Simulation summary

Calculations on wurtzite-derived MnGeN₂ with PBEsol yield a magnetic moment of 0.00 μB per atom. With r2SCAN, we obtain for GaInCs₂H₄ (space group P2₁/m) a density of 3.85 g/cm³ and a cohesive energy of 2.27 eV/atom. Calculations on Cr3MoO8 (space group P21/c) with r2SCAN+U (remark: the magnetic order is undecided) yield a largest atomic moment of 2.26 μB, a magnetisation of 0.77 T, a size of the spin polarisation at Fermi level of 100 % and a lead of parallel spins over the best other order of 3 meV per magnetic atom. Calculations on Li2CrF4 (space group C2/m) (transition: Néel) with r2SCAN linear response, mean field yield a mean-field Néel temperature by linear response of 765 K. Calculations on chalcostibite CuSbS₂ with HSEsol yield a formation energy of -0.30 eV per atom. In the lab, it shows a formation enthalpy of -119 kJ/mol, or -0.308 eV/atom (298 K, EMF). Calculations on ZrZnLa₂O₆ (space group P2₁/c) with r2SCAN yield a density of 6.58 g/cm³, an energy above competing phases of 32 meV/atom and a cohesive energy of 6.51 eV/atom. Calculations on VS (space group Cmcm) with r2SCAN yield a formation energy of -1.31 eV per atom. Experiment gives VS (phase not stated) a formation enthalpy of -188 kJ/mol (298 K). Calculations on marcasite-type CoSe₂ with r2SCAN yield a magnetic moment of 0.33 μB per atom. Calculations on As₅N₂S₈Cl₅ (space group P1) with r2SCAN+D4 yield a density of 2.68 g/cm³ and an energy above competing phases of 207 meV/atom. With HSE06, we obtain for Cu₂NaRbO₄ (space group Cmmm) a calculated band gap of 2.68 eV. Calculations on rhombohedral perovskite AlBiO₃ (wavelength: 1064) with crystal optics for second-harmonic generation (r2SCAN+rVV10's bands, shifted to HSE06's gap) yield a birefringence at 1064 nm of 0.054 and a shortest phase-matched harmonic of 604 nm. Calculations on orthorhombic perovskite CoYO₃ with r2SCAN yield a density of 6.37 g/cm³ and an energy above competing phases of -9 meV/atom. Calculations on PdLi₂S₂ (space group C2/m) with HSE06 yield a calculated least direct gap of 2.33 eV. With r2SCAN+rVV10, we obtain for MnZnPN₃ (space group P2₁) a formation energy of -0.64 eV per atom. With r2SCAN+rVV10, we obtain for Zr₂IBr₂Cl₃ (space group Amm2) a density of 3.83 g/cm³, an energy above competing phases of 16 meV/atom and a cohesive energy of 4.27 eV/atom. With r2SCAN+rVV10, we obtain for ZnCs₃Cl₅ (space group P222₁) a magnetic moment of 0.00 μB per atom.